Calculated properties

Q: What does ωB97M-V//ωB97X-D3(BJ) give for gaseous MgBr(NH2) (name: amidobromomagnesium) (remark: not checked against measurements)?
A: The vertical ionization energy is 9.21 eV, the AIE is 8.92 eV, the vertical electron affinity is 0.13 eV, the adiabatic electron affinity (AEA) is 0.56 eV and the negative-ion vertical detachment energy is 1.26 eV.